Simulation summary

Q: What does optB88-vdW on rev-vdW-DF2 geometries give for an ordered monolayer of the phosphonic acid C11H23O3P (R-PO(OH)2 → RPO3H* + ½ H2, R = undec-10-enyl) on clean tantalum (110) surface (remark: this kind of calculation missed its lab check)?
A: The packing density with the lowest energy per molecule (out of 3.72, 4.35 and 5.21) is 3.72 molecules/nm².

Q: What does optB88-vdW on rev-vdW-DF2 geometries give for an ordered monolayer of the thiol C2H6S (R-SH → RS* + ½ H2, R = ethyl) on clean aluminum (111) surface (remark: this kind of calculation missed its lab check)?
A: The packing density with the lowest energy per molecule (out of 3.63, 4.15 and 4.84) is 3.63 molecules/nm².

Q: What does rev-vdW-DF2 give for an ordered monolayer of the phosphonic acid C18H39O3P (R-PO(OH)2 → RPO3* + H2, R = octadecyl) on clean cobalt (0001) surface (remark: this kind of calculation missed its lab check)?
A: The packing density with the lowest energy per molecule (out of 3.17, 3.81 and 4.76) is 4.76 molecules/nm².

Q: What does rev-vdW-DF2 give for an ordered monolayer of the phosphonic acid C12H27O3P (R-PO(OH)2 → RPO3H* + ½ H2, R = dodecyl) on clean rhenium (0001) surface (remark: this kind of calculation missed its lab check)?
A: The packing density with the lowest energy per molecule (out of 3.81, 4.36 and 5.08) is 4.36 molecules/nm².

Task: estimate the r2SCAN+rVV10 on rev-vdW-DF2 geometries result for an ordered monolayer of the amine C12H27N (R-NH2 → RNH2*, R = dodecyl) on bare tetragonal SrTiO3(001), TiO2-ended (remark: this kind of calculation missed its lab check).
Answer: packing density with the lowest energy per molecule (out of 3.3 and 4.95) 3.30 molecules/nm²

Q: What does optB88-vdW on rev-vdW-DF2 geometries give for an ordered monolayer of the silanetriol C11H27NO3Si (O-H* + R-Si(OH)3 → O-Si(OH)2R* + H2O, R = 11-aminoundecyl) on α-SiO2(0001) (quartz) bearing 9.7 geminal Si-OH groups per nm² (remark: this kind of calculation missed its lab check; the silanes aren't cross-linked; at one density or more, includes a rearrangement of the surface)?
A: The packing density with the lowest energy per molecule (out of 3.25 and 4.87) is 4.87 molecules/nm².

Task: estimate the optB88-vdW on rev-vdW-DF2 geometries result for an ordered monolayer of the carboxylic acid C13H26O2 (R-COOH → RCOO* + H*, R = dodecyl, H* on a surface anion) on bare m-ZrO2(001) surface (remark: this kind of calculation missed its lab check; at one density or more, includes a rearrangement of the surface).
Answer: packing density with the lowest energy per molecule (out of 2.48 and 3.73) 3.73 molecules/nm²

Q: What does rev-vdW-DF2 give for an ordered monolayer of the thiol C12H26S (R-SH → RS* + H*, R = dodecyl, H* on a surface anion) on uncoated beta-Ga2O3(010) (remark: this kind of calculation missed its lab check; at one density or more, includes a rearrangement of the surface)?
A: The packing density with the lowest energy per molecule (out of 1.46, 2.91 and 4.37) is 1.46 molecules/nm².

Q: What does rev-vdW-DF2 give for an ordered monolayer of the alkyne C14H26 (R-C≡CH → RCC* + ½ H2, R = dodecyl) on bare NiAl(110) (remark: this kind of calculation missed its lab check)?
A: The packing density with the lowest energy per molecule (out of 3.46 and 4.33) is 4.33 molecules/nm².

Task: estimate the optB88-vdW on rev-vdW-DF2 geometries result for an ordered monolayer of the alcohol C8H18O (R-OH → RO* + H*, R = octyl, H* on a surface anion) on bare (100) surface of MgO (remark: this kind of calculation missed its lab check; at one density or more, protons moved, so the layer isn't quite the equation's product).
Answer: packing density with the lowest energy per molecule (out of 3.25, 3.79 and 4.55) 4.55 molecules/nm²

Q: What does BEEF-vdW on rev-vdW-DF2 geometries give for an ordered monolayer of the thiol C12H26S (R-SH → RS* + ½ H2, R = dodecyl) on clean titanium (0001) surface (remark: this kind of calculation missed its lab check; r2SCAN+rVV10's magnetism here may be an artefact; at one density or more, without spin, though the layer may be magnetic)?
A: The packing density with the lowest energy per molecule (out of 3.85, 4.49 and 5.39) is 4.49 molecules/nm².

Task: estimate the optB88-vdW on rev-vdW-DF2 geometries result for an ordered monolayer of the sulfonic acid C18H38O3S (R-SO3H → RSO3* + H*, R = octadecyl, H* on a surface anion) on unpassivated (110) face of rutile-structured SnO2 (remark: this kind of calculation missed its lab check; sensitive to the slab's thickness; at one density or more, not every molecule is bonded to the surface).
Answer: packing density with the lowest energy per molecule (out of 2.33, 3.11 and 4.66) 2.33 molecules/nm²